Computed values

At the r2SCAN+rVV10 shifted to the HSE06 gap level, ScNiBaSe3 in #2 shows a refractive index at long wavelengths of 2.85, an electronic permittivity of 8.10, a refractive index at 589 nm of 2.86, a birefringence at long wavelengths of 0.459, a birefringence at 589 nm of 0.700 and an onset of direct absorption at 1 per μm of 1.31 eV.